Simulation summary

With r²SCAN, we obtain for a Zn atom (bonded to 4 O; 3.79 Å from the defect) at an O vacancy holding one H (charge +1; as H on metal; the missing O was bonded to 1 In, 1 Ga and 2 Zn; nearest metals Zn at 1.9 Å, Ga at 1.9 Å, In at 2.2 Å, Zn at 2.4 Å and In at 3.4 Å) in amorphous oxide with a metal composition of In:Ga:Zn = 1:1:2 (remark: such values missed their lab check; a learned potential made the glass) a quadrupole coupling C_Q of ⁶⁷Zn of 35.5 MHz and a field-gradient asymmetry η of 0.75. With HSE06 on r2SCAN+rVV10 geometries, we obtain for the polar Pca2₁ phase of HfO2 with 3.12 cat.% In and 3.12 cat.% Ta (fully relaxed, one Hf30InTaO64 SQS, uniform switching through the tetragonal P4_2/nmc structure) (remark: not checked against measurements) a switching barrier of 76.9 meV per formula unit. Calculations on NbAu2 (No. 191) with r2SCAN + Boltzmann transport (remark: this method missed its lab check; the phonons aren't converged; the lattice has imaginary phonons at 295 K in one or more functionals) yield a phonon-limited resistivity at 673 K (along a) of 63.7 μΩ cm, a phonon-limited resistivity at 673 K (along c) of 39.1 μΩ cm and a phonon-limited resistivity at 673 K (averaged over directions) of 52.7 μΩ cm. Calculations on Co migration by the vacancy mechanism in NbN (P-6m2) (on Nb's site, paired with a vacancy of Nb) with optB86b-vdW on r2SCAN geometries (remark: not checked against measurements) yield a solute-vacancy binding energy (positive if they attract) of 0.78 eV.